Simulation summary

tetragonal MgY₂Cu (P4/mmm, #123); HSE06 hybrid DFT (remark: without LO-TO splitting); highest phonon wavenumber at q = 0 (without LO–TO splitting) 222 cm⁻¹